Computed values

SnS grown at 550 °C (anion share 1) with Na at a doping level of 10^19.55 cm⁻³ by VASP (PBEsol) (remark: in holes, at the solubility limit) → log10 doping limit (cm⁻³) 20.55
BP grown at 1100 °C (anion share 0.5) with Be at a doping level of 10^19 cm⁻³ by VASP (PBEsol) (remark: in holes, at the solubility limit) → log10 doping limit (cm⁻³) 19.55
ZnTe grown at 700 °C (anion share 0.4) with P at a doping level of 10^16.75 cm⁻³ by our DFT code (r²SCAN) (remark: in holes, at the solubility limit) → log10 doping limit (cm⁻³) 19.84
silicon alloyed with 39% germanium and grown at 880 °C with 10^19.84 gallium atoms per cubic centimeter by VASP (PBEsol with hybrid band edges) (remark: in holes, at the solubility limit) → log10 doping limit (cm⁻³) 20.05